First-principles data

1. WTiLi2O6 (R3): DFT (PBEsol) (remark: doubtful: it includes the strain energy of another functional's geometry) ΔH_f -2.5 eV/atom
2. CdK4P2 (R-3m): DFT (PBE) ΔH_f -0.4 eV/atom
3. AlGaP2 (R3m): DFT (PBEsol) ΔH_f -0.5 eV/atom
4. Zr2SnCGe2 (P3m1): rev-vdW-DF2 ΔH_f 0.2 eV/atom
5. WTaSe4 (P-6m2): PET-OMat-S (machine-learned potential) (remark: doubtful: it includes the strain energy of another functional's geometry) ΔH_f -0.7 eV/atom
6. ZnMg2O3 (P63/mmc): DFT (PBEsol) ΔH_f -2.3 eV/atom
7. Co2RhRu (C2/m): PET-OMat-S (machine-learned potential) ΔH_f 0.1 eV/atom
8. FeB-type CuLa: r2SCAN meta-GGA ΔH_f -0.2 eV/atom
9. Hg2SSe (Cm): PET-OMat-S (machine-learned potential) ΔH_f -0.2 eV/atom
10. ScYCaTe2Se2 (P2/m): DFT (PBEsol) ΔH_f -1.6 eV/atom
11. A15 IrV3: PET-MAD-S 1.6 (machine-learned potential) ΔH_f -0.6 eV/atom
12. ScCuTi2O6 (I-42m): DFT (PBE) ΔH_f -2.5 eV/atom